First-principles data

Calculations on Sm3Mg2N5S2 (P4/nmm) with r2SCAN+rVV10 yield an energy of formation of -1.4 eV per atom. Calculations on La2MgTiO6 (I4/m) with HSE06 yield a computed least direct gap of 4.92 eV, a density of 6.18 g/cm³ and an energy above competing phases of 16 meV/atom.